Simulation summary

formula, space group, system, theory, remark, result, measured
Na2MnBr2Cl2, Pmm2, -, HSE, -, computed band-gap energy 4.75 eV, -
ordered Ta0.5Nb0.5P, Pc, -, HSE, -, formation enthalpy -1.15 eV/atom, -
IrB2 (iridium boride), Pmmn, -, HSE, -, density of states within about 0.4 eV of the Fermi energy 0.222 states/eV per atom, -
Au5Al, P-62m, "(10-10) surface, 17.2 Å film", GGA-PBEsol, -, γ_surf 1.16 J/m^2, -
ordered PbSe0.8Te0.2(100), I4/mmm, 8.7 Å thick film, PET-OMat-S (machine-learned potential), -, γ_surf 0.21 J/m^2, -
IrGaGe2 (iridium gallium germanide), Cmcm, "(110) facet, 10.7 Å thick film", HSEsol, -, work function 4.55 eV, -
K2CdSnS4 (potassium cadmium tin sulfide), C2, "(100) facet, 17.7 Å thick film", HSE, -, computed band-gap energy 2.89 eV, bulk K2CdSnS4 (monoclinic): band gap = 2.2 eV
Co2Ni2InSb (cobalt nickel indium antimonide), P-6m2, -, GGA-PBEsol, not the ground state, density of states within about 0.2 eV of the Fermi energy 0.920 states/eV per atom; spin polarization around the Fermi energy -41.67 %; shear modulus (VRH average) 47.95 GPa; Young's modulus E in the Hill approximation 130.9 GPa; elastic tensor component C11 236.2 GPa; elastic tensor component C12 156.8 GPa, -
Sr2CrN3 (strontium chromium nitride), P-1, "(001) facet, 6.0 Å thick film", r²SCAN, -, γ_surf 0.95 J/m^2, -
Sr2HgP2 (strontium mercury phosphide), Cmc21, "Na-on-Sr substitution (NaSr) (5-fold site), Na doping level: 25%", r²SCAN, -, a-axis lattice constant 4.296 Å; c 7.504 Å; change in average atomic volume -0.257 %, -
Zr8C4N, R-3m, -, HSE, -, formation enthalpy -1.02 eV/atom, -
Al2GeTe, I-42d, -, BEEF-vdW, -, elastic tensor component C33 77.59 GPa; elastic tensor component C44 36.26 GPa; isotropic Poisson ratio (VRH) 0.251; longitudinal wave speed c_L in a polycrystal 4.770 km s⁻¹; polycrystalline shear wave velocity 2.751 km s⁻¹; Debye temperature derived from elastic moduli 300.3 K, -